According to r²SCAN, V3NiGa4 (Pmn21) has a V 3d partial density of states at the Fermi level per eV per V atom of 0.65, a Ni 3d partial density of states at the Fermi level per eV per Ni atom of 0.43, a Ga 4s partial density of states at the Fermi level per eV per Ga atom of 0.016 and a Ga 4p partial density of states at the Fermi level per eV per Ga atom of 0.13.

According to r2SCAN+rVV10, GdHAt2 (#194) has an E_hull of 0.0 meV per atom, a ρ_calc of 8.34 g/cm3 and a formation energy per atom including spin-orbit coupling of -1.080 eV/atom.

According to r2SCAN+rVV10, La8SbAs3Te4 (#166) has a La 5d partial density of states at the Fermi level per eV per La atom of 0.63, a La 4f partial density of states at the Fermi level per eV per La atom of 0.098, a Sb 5s partial density of states at the Fermi level per eV per Sb atom of 0.002, a Sb 5p partial density of states at the Fermi level per eV per Sb atom of 0.077, an As 4s partial density of states at the Fermi level per eV per As atom of 0.002 and an As 4p partial density of states at the Fermi level per eV per As atom of 0.055.

According to r²SCAN, Fe2GeP (#14) has a P 3p orbital occupancy per atom of 3.5 and an occupied P 3p band center relative to the Fermi level of -5.08 eV.